Calculated properties

PBEsol run on AlAuHfNi in P-3m1 finished: lowest optical phonon at the zone centre (negative if imaginary) = 89.26 cm⁻¹